With r²SCAN+rVV10, we obtain for a neutral vacancy on the tellurium sublattice (site 1 of 4) in Ge₈SSe₃Te₄ in Pm (32-atom simulation cell, with respect to the elemental phases) a defect formation enthalpy ΔH_f of 1.94 eV. With MACE-MPA-0 (machine-learned potential), we obtain for a neutral O interstitial in KMgAuSe2 in P2/c (30-atom cell, from the pure elements) a defect formation enthalpy ΔH_f of -1.33 eV. With PET-OMAD-S (machine-learned potential), we obtain for a neutral vacancy on the magnesium sublattice (site 1 of 3) in Pt₃ZrMg₂ in P3̄m1 (36-atom simulation cell, with respect to the elemental phases) a defect formation enthalpy ΔH_f of 2.70 eV. Calculations on a neutral P-on-As antisite in Y4AsP2 in P21/m (28-atom cell, from the pure elements) with PET-MAD-S 1.6 (machine-learned potential) yield a defect formation enthalpy ΔH_f of 0.04 eV. Calculations on a neutral Ge-on-Sc antisite in ScNbGe in I4/mmm (30-atom cell, from the pure elements) with BEEF-vdW (remark: doubtful: it includes the strain energy of another functional's geometry) yield a defect formation enthalpy ΔH_f of 2.40 eV. Calculations on a neutral copper-on-germanium antisite defect in Cu₅Ge in Cmmm (36-atom cell, Ge-rich growth conditions) with r²SCAN yield a defect formation enthalpy ΔH_f of -0.12 eV. With MACE-MPA-0 (machine-learned potential), we obtain for a neutral vacancy on the zinc sublattice in ZnPt₂Rh in Cmmm (32-atom simulation cell, with respect to the elemental phases) a defect formation enthalpy ΔH_f of 1.79 eV. Calculations on a neutral vacancy on the germanium sublattice (4-fold site) in RhSrGe₃ in I4mm (25-atom simulation cell, with respect to the elemental phases) with BEEF-vdW (remark: doubtful: it includes the strain energy of another functional's geometry) yield a defect formation enthalpy ΔH_f of 1.38 eV. Calculations on a neutral H interstitial in GaF3 in R-3c (32-atom cell, F-rich) with GGA-PBEsol yield a defect formation enthalpy ΔH_f of 2.05 eV. With HSE, we obtain for a neutral hydrogen interstitial defect in Co₃Ti₇ in P6₃mc (40-atom cell, Ti-rich growth conditions) (remark: doubtful: it includes the strain energy of another functional's geometry) a defect formation enthalpy ΔH_f of -0.43 eV. Calculations on a neutral vacancy on the lead sublattice (site 1 of 2) in Pb₆Se₅Te in C2/m (36-atom simulation cell, with respect to the elemental phases) with HSE (remark: doubtful: it includes the strain energy of another functional's geometry) yield a defect formation enthalpy ΔH_f of 2.70 eV. Calculations on a neutral antimony-on-phosphorus antisite defect in Sc₆AsP₂Sb₃ in C2/m (36-atom simulation cell, with respect to the elemental phases) with MACE-MPA-0 (machine-learned potential) yield a defect formation enthalpy ΔH_f of 1.39 eV. With DFT-LDA, we obtain for a neutral B-on-Hg antisite in HgB2SnO6 in R-3 (40-atom cell, from the pure elements) (remark: doubtful: it includes the strain energy of another functional's geometry) a defect formation enthalpy ΔH_f of 0.09 eV. Calculations on a neutral gallium-on-phosphorus antisite defect (site 4 of 7) in Al₂Ga₄InP₇ in R3m (42-atom simulation cell, with respect to the elemental phases) with N12 (remark: doubtful: it includes the strain energy of another functional's geometry) yield a defect formation enthalpy ΔH_f of 3.02 eV. With PET-OMAD-S (machine-learned potential), we obtain for a neutral S vacancy (next to 3 Cd and 1 Zn) in Cd4Zn2S3Te3 in P1 (24-atom cell, from the pure elements) a defect formation enthalpy ΔH_f of 2.88 eV. With GGA-PBEsol, we obtain for a neutral vacancy on the indium sublattice (site 1 of 5) in Ga₂In₅P₆As in R3m (42-atom simulation cell, with respect to the elemental phases) a defect formation enthalpy ΔH_f of 3.97 eV. Calculations on a neutral vacancy on the molybdenum sublattice (14-fold site) in Mo₃Ta₂ in I4/mmm (25-atom cell, Mo-rich growth conditions) with GGA-PBEsol yield a defect formation enthalpy ΔH_f of 4.09 eV. With r²SCAN, we obtain for a neutral vacancy on the tin sublattice (site 7 of 7) in Sn₇Si₅ in Pm (24-atom cell, Si-rich growth conditions) (remark: doubtful) a defect formation enthalpy ΔH_f of 3.07 eV. With GGA-PBEsol, we obtain for a neutral scandium-on-gallium antisite defect (site 1 of 2) in Ga₂In₃ScN₆ in P3m1 (36-atom simulation cell, with respect to the elemental phases) a defect formation enthalpy ΔH_f of -2.63 eV. Calculations on a neutral vacancy on the chlorine sublattice in a sheet of TlRuOCl₄ (28-atom simulation cell, with respect to the elemental phases) with r²SCAN yield a defect formation enthalpy ΔH_f of 1.39 eV. With r²SCAN+D3(BJ)-ATM, we obtain for the neutral iodine self-interstitial in VNbI₆ in P3̄1m (24-atom simulation cell, with respect to the elemental phases) a defect formation enthalpy ΔH_f of 2.46 eV. Calculations on a neutral vacancy on the indium sublattice (site 3 of 5) in Al₂GaIn₅As₈ in Pm (32-atom simulation cell, with respect to the elemental phases) with GGA-PBEsol (remark: doubtful) yield a defect formation enthalpy ΔH_f of 3.26 eV. With r²SCAN+rVV10, we obtain for a neutral Sb vacancy (site 1 of 2) in CdSbO3 in R3 (30-atom cell, from the pure elements) (remark: doubtful: it includes the strain energy of another functional's geometry) a defect formation enthalpy ΔH_f of 2.26 eV. With PET-MAD-S 1.6 (machine-learned potential), we obtain for a neutral Cu vacancy (site 3 of 3) in AgCu2 in C2/m (36-atom cell, Ag-rich) a defect formation enthalpy ΔH_f of 0.95 eV.